Calculated properties

r²SCAN predicts that nickel at the coincidence-lattice interface of rhodium (111) with the nitrogen-terminated (0001) face of WC-type TaN (solute coverage 1 atom per 1.00 nm², 16:13 coincidence cell, 13.9° rotation, TaN strained 1.5% and 1.5%) (remark: not checked against measurements; an idealized interface, with no sites tried inside the TaN; the host has moments that may be an artifact; the fracture surfaces are metastable) has a free-surface segregation energy from a substitutional site in bulk Rh (negative if bound) (solute on the Rh fracture surface) of -0.20 eV.